Computed values

Ag_i in Hf (hafnium) [P6_3/mmc, #194] was studied in DFT (r2SCAN), where its magnetic moment of Ag equals 0 μB, its relaxation volume equals 22.9 Å³ and its shortest Ag-Hf distance equals 2.49 Å.